HfO2 in Pca2_1, F_O-C_O pair, charge +2, spin 1/2, on the O site with 3 Hf at a mean 2.10 Å and the O site with 3 Hf at a mean 2.10 Å, about C1 symmetry, nucleus: Hf with 6 O at 2.09 to 2.30 Å and 1 C at 2.23 Å, 2.23 Å from the atom with the most spin | HSE (remark: the electron may be partly the host's own; the isotropic part lacks core polarization) | ¹⁷⁷Hf A-tensor eigenvalue of smallest magnitude: 21.1 MHz | intermediate-magnitude principal value of the ¹⁷⁷Hf hyperfine tensor: 21.9 MHz | ¹⁷⁷Hf principal hyperfine coupling constant (largest in magnitude): 42.9 MHz
a-InGaZnO4 model prepared by cooling at 3 K/ps, O atom (of a hydroxyl; neighbours Ga at 1.84 Å (which has 4 O), In at 2.12 Å (5 O); H at 1.004 Å; 1.0 Å from the defect) at interstitial H (charge +1; as a hydroxyl; nearest metals Ga at 2.4 Å, In at 2.6 Å, Zn at 2.7 Å, Zn at 2.7 Å and Ga at 2.9 Å), 1 eV smearing, energy calibration from the experimental ZnO peak position | r2SCAN with a full core hole (remark: not checked against measurements; a learned potential made the glass) | oxygen K-edge photoabsorption cross section at peak 1 of 4: 0.66 Mb | O K-edge XAS intensity at the top of peak 2 of 4 (as a cross section): 1.06 Mb | absolute height of the 3rd of 4 oxygen K-edge absorption peaks: 1.31 Mb | O K-edge XAS intensity at the top of peak 4 of 4 (as a cross section): 0.50 Mb
B1 MgO, Tc_Mg center, charge -1, atom: Mg with 6 O at 1.98 to 2.11 Å, 4.2 Å from the defect | r2SCAN ΔSCF (remark: such values missed their lab check, which had only other elements; the frozen core may make Mg's shifts 10 to 20% too large) | Mg 2p core-level shift (CLS) referenced to the ideal bulk crystal: -0.53 eV | initial-state Mg 2p binding-energy shift with respect to the pristine crystal: -0.47 eV | screening contribution to the Mg 2p binding-energy shift with respect to the pristine crystal: -0.06 eV
an O vacancy with added S near the interface of SiO2 on the polar faces of 4H-SiC, 0.7 Å into the amorphous SiO2 from interface 2, the C face, (000-1), of 4H-SiC against SiO2 | HISS (remark: one site in one model; shallow levels aren't counted) | stable charge state in the p-type limit (EF at the top of the 4H-SiC valence band): 1 e | stable charge q for a Fermi energy at the 4H-SiC conduction-band edge: 0.00 e
O on N's site with added H near the interface of Al2O3 on GaN(0001), 6.2 Å inside GaN from interface 2, Al2O3/GaN on the (000-1) N face | HISS (remark: one site in one model; the passivant doesn't stay bonded at the defect; not checked against measurements) | binding energy with respect to free atomic hydrogen (positive if favorable) for a Fermi level at the GaN valence band edge: 3.10 eV | hydrogen binding energy referenced to the isolated atom (Fermi energy at the center of the GaN bandgap, positive if favorable): 1.07 eV | binding energy relative to an isolated H atom with the Fermi level at the conduction band minimum of GaN (positive = bound): 1.80 eV
amorphous Ga-Zn oxide (Ga:Zn = 5:1), O atom (bonded to 2 Ga and 1 Zn; to 3 Ga and 1 Zn without the defect; 3.12 Å from the defect) at interstitial H (charge +1; as a hydroxyl; nearest metals Ga at 2.4 Å, Ga at 2.5 Å, Ga at 2.7 Å, Ga at 3.1 Å and Ga at 3.4 Å) | HSE06 on r2SCAN geometries (remark: such values missed their lab check; a learned potential made the glass; includes a lasting rearrangement of the glass) | ¹⁷O quadrupolar coupling constant C_Q: 5.21 MHz
amorphous Ga2O3, Ga atom (bonded to 4 O; to 5 O without the defect; 2.28 Å from the defect) at an O vacancy (charge 0; the missing O was bonded to 3 Ga; nearest metals Ga at 1.4 Å, Ga at 1.5 Å, Ga at 2.3 Å, Ga at 3.3 Å and Ga at 3.3 Å) | LAK on r2SCAN geometries (remark: such values missed their lab check; a learned potential made the glass) | ⁷¹Ga quadrupole coupling constant (C_Q): -29.0 MHz
Ir in Fm-3m, (111) cleavage through a layer of substitutional Re on Ir sites, Γ_Re = 3.91 nm⁻² (1 per 4 primitive 2D cells), cell charge q = 0, cleaved between atomic planes spaced by 2.22 Å | r2SCAN+rVV10 on r2SCAN geometries (remark: not checked against measurements) | change in unrelaxed cleavage energy per Re atom with respect to the pristine crystal: 0.52 eV | ideal cleavage strength (rigid separation, estimated at the opening where the r2SCAN stress peaks): 47.3 GPa | relative change in cohesive strength vs. the pure crystal (estimated at the r2SCAN peak-stress separation): 5.0 %
amorphous SiO2 with 4.1×10¹⁴ F atoms/cm², etch step (*O)SiF3 + Cl2(g) → *OCl + SiClF3(g) (Cl2 breaking the last Si-O back bond; once the site has reacted with 2 HF), Si site with initial d(Si–F) = 1.56, 1.57, 1.57 Å and d(Si–O) = 1.60 Å, 1.45 nm² supercell | RPBE//r2SCAN+rVV10 (remark: not checked against measurements; a better way to the gas may need less; one patch of a glass that a learned potential made; one site of one small amorphous model; the surface is metastable, as it has a lower form) | ΔE_des of the gaseous product: -0.37 eV
SrMoO3(001)/BaTiO3(001)/SrRuO3(001) stack, listed top to bottom, with both electrodes SrO-terminated and tetragonal P4mm BaTiO3, short-circuited, 17 cation planes thick, ending in TiO2, cubic perovskite SrRuO3 and cubic perovskite SrMoO3 strained to fit the film, abrupt single-domain model, polarized away from the top interface, at the interface that the polarization points toward | r2SCAN+rVV10 (remark: not checked against measurements) | areal number density of film Ti to electrode Sr contacts: 25.4 per nm² | minimum Ti(film)–Sr(electrode) interatomic distance d_min: 3.41 Å | average Ti–Sr contact length (Ti in the film, Sr in the electrode): 3.41 Å | areal number density of film Ba to electrode Sr contacts: 6.4 per nm² | minimum Ba(film)–Sr(electrode) interatomic distance d_min: 3.99 Å | average Ba–Sr contact length (Ba in the film, Sr in the electrode): 3.99 Å
amorphous InZnO_x (In/Zn = 2/1), O atom (bonded to 4 In; to 3 In without the defect; 3.88 Å from the defect) at an O vacancy (charge +2; the missing O was bonded to 3 In and 1 Zn; nearest metals Zn at 2.1 Å, In at 2.4 Å, In at 2.5 Å, In at 3.0 Å and Zn at 3.7 Å) | r²SCAN (remark: not checked against measurements; a learned potential made the glass; includes a lasting rearrangement of the glass; without the cell's charged background, about 0.2 eV higher per unit of positive charge; with the core hole its sign may differ) | initial-state contribution to the O 1s binding energy shift from the average over O atoms in the defect-free film: -0.28 eV | initial-state contribution to the O 1s binding energy shift, referenced to the same atom with no defect present: -0.04 eV
4L GaS (AbbA BccB CaaC BccB stacking), atomic planes listed from the bottom, A/B/C for anions and a/b/c for cations | DFT-LDA (remark: not checked against measurements; the LDA lacks long-range dispersion) | interlayer binding energy per interface: 8.47 meV Å⁻²
TiB2 in P6/mmm, dissolved Cd, rich limits set by the pure elements or spontaneous vacancies, ignoring other compounds | r²SCAN (remark: this method missed its lab check; may not be converged with the cell's size; this route is in doubt) | equilibrium activation energy for diffusion by the Ti vacancy mechanism, relative to its most stable site (Ti-rich limit): 10.78 eV | activation energy for Ti-vacancy-mediated diffusion at equilibrium under B-rich conditions, referenced to the most stable site: 7.21 eV
PtCl(CO)2 + GeH3Cl abstraction channel of the gas-phase PtCl2(CO)2 + GeH3 reaction | ωB97X-D3(BJ) | net atomic charge of Pt in the first product by Hirshfeld partitioning: 0.23 e | Ge–Cl internuclear separation for the new bond in the second-listed product: 2.15 Å | Mayer bond index for the Ge-Cl bond formed in the second product: 1.01 | charge on the germanium centre in the second product by Hirshfeld partitioning: 0.33 e
amorphous multicomponent oxide with In, Ga and Zn cations in a mole ratio of 10:1:1, O atom (bonded to 3 In; 3.87 Å from the defect) at interstitial H (charge +1; as a hydroxyl; nearest metals In at 2.7 Å, In at 2.7 Å, In at 2.9 Å, Zn at 3.1 Å and In at 3.1 Å) | r²SCAN (remark: not checked against measurements; a learned potential made the glass; without the cell's charged background, about 0.2 eV higher per unit of positive charge; with the core hole its sign may differ) | initial-state contribution to the O 1s binding energy shift from the average over O atoms in the defect-free film: 0.05 eV | initial-state contribution to the O 1s binding energy shift, referenced to the same atom with no defect present: 0.21 eV
initially bare 4H-SiC(11-20), after adsorbing 0.9 HCl per nm², reaction HCl(g) → HCl(surface, split or whole), 1.07 nm² cell | rev-vdW-DF2//r2SCAN+rVV10 (remark: r2SCAN+rVV10 missed its lab check on metals) | mean reaction energy between zero coverage and this coverage: -3.26 eV
diffusion of the pair of substitutional Si and a vacancy on Ta sites along the (0001) twin boundary in WC-type TaN | GGA-PBEsol (remark: not checked against measurements; not relaxed in its magnetic state) | defect segregation energy, E_seg, from the TaN bulk to the boundary (negative for attraction): -1.10 eV
Σ3 (111)[1-10] symmetric tilt grain-boundary diffusion of the substitutional Cu–vacancy pair, vacancy on Rh sites, in CsCl-type RhAl | r²SCAN (remark: not checked against measurements; a path might leave an antisite behind) | diffusion barrier along [1-10]: 2.12 eV | diffusion barrier along [11-2]: 2.12 eV | lowest activation energy for migration along the boundary minus that in the bulk: -1.41 eV | migration barrier in the easiest direction minus the bulk's, plus the segregation energy: -2.40 eV
alpha-Al2O3 in R-3c, Si on Al's site next to Zn on Al's site, charge +1, spin 1/2, about C1 symmetry, nucleus: O with 3 Al at 1.87 to 1.94 Å and 1 Zn at 2.06 Å, 2.56 Å from the atom with the most spin | DD-PBE0 on HSE06 geometries | ¹⁷O A_iso: -32.8 MHz | anisotropic part b of the ¹⁷O hyperfine interaction (A∥ = a_iso + 2b): -36.3 MHz | ¹⁷O quadrupole coupling constant: -4.12 MHz | spin density integrated over the atom's Voronoi cell: 0.213 electrons
anatase (TiO2), Mn_Ti center, spin-polarized, total moment 4 μB at charge state -1 and 5 μB at charge state -2 | HSE (remark: the host also self-traps holes; such energies were too low in their lab check) | vertical photoluminescence energy for hole capture at charge -2: 1.88 eV
wurtzite AlN in P63mc, S on N's site next to S on N's site, charge 0 | r²SCAN (remark: such values missed their lab check, which had only other elements) | initial-state ΔEB(Al 2p), defective minus perfect crystal, for a single atom 3.6 Å from the defect centre (lower signed value of 2 site types there): 0.09 eV | Al 2p BE(defective) − BE(pristine), initial state only, single atom, higher-valued of 2 kinds of site at 3.6 Å from the defect centre: 0.24 eV | initial-state Al 2p core-level binding energy shift relative to the pristine crystal for an atom 3.9 Å from the defect center: -0.52 eV | initial-state Al 2p core-level binding energy shift relative to the pristine crystal for an atom 6.0 Å from the defect center: -0.40 eV
surface reaction SiH2I2* ⟶ SiH2I* + I* over Si-terminated MnP-type RhSi (011) (b < a < c) bearing 12.6 Si per nm² of precoverage, periodic surface cell of 1.58 square nanometres | harmonic transition-state theory on rev-vdW-DF2 (remark: this method missed its lab check on clean surfaces' barriers; the search may have missed a lower arrangement of the layer) | decadic logarithm of the forward rate coefficient in s⁻¹ at 200 °C: 9.8 | decadic logarithm of the forward rate coefficient in s⁻¹ at 300 °C: 10.3 | decadic logarithm of the forward rate coefficient in s⁻¹ at 400 °C: 10.6 | log10(k_rev/s⁻¹) at 300 °C, per site at unit coverages: 1.6 | log10 of the fraction of gas-phase collisions with the surface that lead to reaction at 300 °C: -1.2
amorphous In-Ga oxide (In:Ga = 1:5), O atom (of a hydroxyl; neighbours Ga at 1.86 Å (which has 4 O), In at 2.11 Å (6 O); H at 0.986 Å; 0.99 Å from the defect) at interstitial H (charge -1; as a hydroxyl; nearest metals Ga at 2.2 Å, Ga at 2.4 Å, In at 2.7 Å, In at 3.0 Å and Ga at 3.2 Å) | r²SCAN (remark: such values missed their lab check; a learned potential made the glass; metals trap two of the electrons, and in HSE06 such forms are almost never as stable as charge +1; includes a lasting rearrangement of the glass) | ¹⁷O quadrupolar coupling constant C_Q: 5.80 MHz | EFG tensor asymmetry: 0.53
SiH2I2 adsorbed on Si-terminated PtSi(011) (axes b < a < c) precovered with 4.4 PF3 per nm², periodic surface cell of 1.58 square nanometres | RPBE//rev-vdW-DF2 (remark: the same calculation in rev-vdW-DF2 missed its lab check on clean surfaces; the layer has a lower arrangement that the search missed; the search may have missed a lower arrangement of the layer; it binds differently on the clean surface) | ΔE_ads relative to the clean surface (positive = weaker adsorption): 0.20 eV
reaction Rh(acac)(cod)* → Rh(cod)* + acac* on Rh(111) precovered with 10.2 Si per nm², 1.57 nm² cell, acac: acetylacetonate, cod: 1,5-cyclooctadiene | r2SCAN+rVV10//rev-vdW-DF2 (remark: the same calculation in rev-vdW-DF2 missed its lab check on clean surfaces' barriers; only an estimate, as no saddle converged; the slab's lower magnetic state isn't used; it binds differently on the clean surface; the clean surface's value is doubtful) | ETS(covered) − ETS(clean), both relative to the gas phase: -1.08 eV
Zr-doped Σ13 (431)[-111] symmetric tilt grain boundary in fcc Cu, A = 0.98 nm² per solute | r²SCAN (remark: only its sign was checked against measurements) | Rice-Wang strengthening energy per solute atom (positive = strengthening, negative = embrittling), solute left at its as-cleaved site: 0.90 eV | solute-induced change in work of separation, without solute migration to a more stable surface site: 0.15 J m-2
2H-MoS2, H_i center, spin-polarized, total moment 1 μB at charge state 0 and 0 μB at charge state -1 | HISS (remark: one charge would lose its carrier to a band; this method missed its lab check) | acceptor level (0/-) above Ev: 1.33 eV | acceptor level (0/-) below Ec: -0.01 eV
N on Si's site near the interface of pseudomorphic Si0.75Ge0.25 on Si(001), 2.4 Å on the Si side of interface 1, site bonded to 4 Si atoms | HSE (remark: one site in one model; this method missed its lab check; includes rebonding) | vertical CTL from q = +1 to q = 0 with respect to the Si0.75Ge0.25 VBM: 0.49 eV | Franck-Condon relaxation energy in charge state 0 after the vertical transition from +1: 0.36 eV | vertical CTL from q = 0 to q = +1 with respect to the Si0.75Ge0.25 VBM: -0.24 eV | Franck-Condon relaxation energy in charge state +1 after the vertical transition from 0: 0.37 eV | mass-weighted atomic displacement on charge capture or emission, ΔQ (+1/0): 5.4 amu^½ Å
S adatom on Ru(10-10) | transition-state theory on RPBE with PBEsol's prefactor (remark: the same calculation in r2SCAN+rVV10 missed its lab check on barriers; the slab's magnetism may be an artefact) | k_hop per path along the easiest direction (T = 25 °C): 8800 s⁻¹ | k_hop per path along the easiest direction (T = 100 °C): 500000 s⁻¹ | k_hop per path along the easiest direction (T = 250 °C): 4.9e+07 s⁻¹ | k_hop per path along the easiest direction (T = 400 °C): 6.2e+08 s⁻¹
amorphous ZnSnO3, reaction Zn-O + NH3 → Zn-NH2 + H-O of one molecule with one Zn-O bond, at one 2.1 Å bond picked as typical, with the attacked Zn bonded to 6 O, and the leaving O to 3 Zn and 1 Sn at angles of 89°, 107° and 148° to the bond | PBE0-D3(BJ) on r2SCAN+rVV10 geometries (remark: barely checked against measurements; a learned potential made the glass; other bonds change too; probably about 0.2 eV too low, to judge by coupled cluster on molecules; the search is unsure in glasses with a metal; the energy may include a settling of the glass) | ΔE‡ (relative to the separated gas molecule and glass): 1.58 eV
interstitial H in amorphous In-Sn oxide (In:Sn = 5:1), 155-atom sample no. 4 | r²SCAN (remark: a learned potential made the glass; not checked against measurements; the RPA puts such levels lower in energy; the trap may ionise in a larger cell) | energy of the conduction band minimum relative to the (+1/-1) transition level, between each charge state's most favourable site: -0.98 eV
zinc-blende GaAs, H_i-O_As pair, charge +1, spin 1/2, about Cs symmetry, nucleus: As with 4 Ga at 2.45 Å, 6.09 Å from the atom with the most spin, mean of 2 alike | DD-PBE0 on HSE06 geometries (remark: this charge is never the stable one) | spin density integrated over the atom's Voronoi cell: 0.018 electrons